Calculated properties

According to DFT-r2SCAN, Sc3Hf4 (P63/m) has a plasma energy of 2.24 eV, a Fermi-surface rms average of v$_{F}$ of 2.05 ×10⁵ m/s, a λ × ρ$_{0}$ of 21.9 ×10⁻¹⁶ Ω m², an ω$_{p}$,min of 2.10 eV, a highest plasma frequency ω$_{p}$ in any direction of 2.31 eV and a product of resistivity and electron mean free path along the most favourable axis of 21.4 ×10⁻¹⁶ Ω m².
According to r2SCAN+U, Li$_{2}$Ti$_{2}$(PO$_{4}$)$_{3}$ (Pbcn) has a density-of-states mass of conduction electrons of 5.0 m₀, an effective density of states in the conduction band at 300 K of 2.8e+20 per cm³, a ΔE to next CB (same spin) of 0.00 eV, a separation between the spin-up and spin-down conduction band minima of 1.28 eV, a m$_{h}$ of 17 m₀ and a valence-band density-of-states effective mass of 6.8 m₀.
At the DFT-r2SCAN level, Fr$_{4}$TcO$_{5}$ (I4) shows a first-neighbor distance r(Tc–O) of 1.75 Å and a first-neighbor distance r(Fr–O) of 2.91 Å.
At the DFT-r2SCAN level, CaPdAgGe$_{2}$ (I$\bar{4}$m2) shows a magnitude of the Pd quadrupole coupling constant of 25.3 MHz, a highest-frequency Pd NQR line of 7.58 MHz, an electric field gradient (EFG) V$_{zz}$ at silver nuclei of 2.22 ×10²¹ V/m², a quadrupole asymmetry parameter for silver of 0.00, an electric field gradient (EFG) V$_{zz}$ at germanium nuclei of 3.62 ×10²¹ V/m² and a quadrupole asymmetry parameter for germanium of 0.10.
According to DFT-r2SCAN, SrIrPdGaSn (P4/nmm) has a ρλ product along the least favorable axis of 22.9 ×10⁻¹⁶ Ω m².
At the DFT-r2SCAN level, SrYBO4 (P21/m) shows a mean Bader charge on strontium atoms of 1.64 e, a mean Bader charge on yttrium atoms of 2.21 e, a mean Bader charge on boron atoms of 2.39 e and a mean Bader charge on oxygen atoms of -1.56 e.
At the DFT-r2SCAN level, Y$_{2}$AlSnC (P4/mmm) shows a volume-specific absorption cross-section σ$_{abs}$/V of a small sphere in H₂O (400–700 nm) of 16 μm²/μm³ and a volume-specific absorption cross-section σ$_{abs}$/V of a small sphere in H₂O (700–1350 nm) of 6.7 μm²/μm³.
At the DFT-r2SCAN level, Zr$_{6}$SnBi (Amm2) shows a 6s-projected electron count per Bi site in the occupied bands of 1.6, an occupied Bi 6s band centre relative to E$_{F}$ of -11.90 eV, a 6p-projected electron count per Bi site in the occupied bands of 3.5 and an occupied Bi 6p band centre relative to E$_{F}$ of -3.77 eV.
At the DFT-r2SCAN level, Co$_{6}$RhPt (P$\bar{6}$m2) shows a colour parameter L* of 87, a redness (a*) of 0.00, a CIELAB b* (+ yellow, − blue) of 1 and a chroma in the CIE L*a*b* colour space of 1.
At the DFT-r2SCAN level, Zr$_{4}$GaC$_{2}$Bi (P$\bar{6}$m2) shows an average Bader volume of Zr of 14.3 Å³, an average Bader volume of Ga of 25.8 Å³, an average Bader volume of C of 15.1 Å³ and an average Bader volume of Bi of 29.8 Å³.
At the DFT-HSE06 level, PaPoO (P4/nmm) shows a theoretical band gap of 0.33 eV.
At the DFT-r2SCAN level, CaPdGa$_{3}$ (Cmcm) shows a heat of formation of -0.65 eV/atom.